Simulation summary

Within r2SCAN, Sr<sub>4</sub>Bi<sub>3</sub> (space group I-43d) (r2SCAN lattice parameters and atomic positions) (remark: without dispersion, so weakly bound layers or chains may lie too far apart) is found to have a mean Fermi velocity of 2.48 ×10⁵ m/s.

Within PBEsol, LuPtAl (space group Pnma) (relaxed using the r2SCAN functional, b the shortest axis and c the longest) is found to have a mean Fermi velocity of 5.42 ×10⁵ m/s.

Within r2SCAN+SOC, Zr<sub>9</sub>Ni<sub>11</sub> (space group I4/m) (r2SCAN lattice parameters and atomic positions) is found to have a mean Fermi velocity of 2.39 ×10⁵ m/s.

MoAl<sub>12</sub> (space group Im-3) (r2SCAN lattice parameters and atomic positions) was studied in r2SCAN+SOC, where its mean Fermi velocity equals 6.23 ×10⁵ m/s.

Within LAK, TiGeSb (space group P4/nmm) (r2SCAN lattice parameters and atomic positions) is found to have a mean Fermi velocity of 5.79 ×10⁵ m/s.

Li<sub>2</sub>Ga (space group Cmcm) (geometry optimized at the r²SCAN level, axis convention c < a < b) was studied in r2SCAN, where its mean Fermi velocity equals 9.48 ×10⁵ m/s.

Within r2SCAN, rock-salt HfC (space group Fm-3m) (r2SCAN structure) is found to have a mean Fermi velocity of 7.70 ×10⁵ m/s.

Within PBEsol, Nb<sub>5</sub>Ga<sub>4</sub> (space group P6<sub>3</sub>/mcm) (r2SCAN lattice parameters and atomic positions) is found to have a mean Fermi velocity of 3.26 ×10⁵ m/s.

Within LAK, YSn2 (space group Cmcm) (r2SCAN structure, axes c < a < b) is found to have a mean Fermi velocity of 8.52 ×10⁵ m/s.

Within HSE06, AuCu3-type ScIn3 (space group Pm-3m) (r2SCAN structure) is found to have a mean Fermi velocity of 9.68 ×10⁵ m/s.

Within r2SCAN, Zr<sub>4</sub>NiP (space group P4/mcc) (r2SCAN lattice parameters and atomic positions) is found to have a mean Fermi velocity of 2.82 ×10⁵ m/s.

Within PBEsol, MgHg<sub>2</sub> (space group I4/mmm) (r2SCAN lattice parameters and atomic positions) is found to have a mean Fermi velocity of 12.3 ×10⁵ m/s.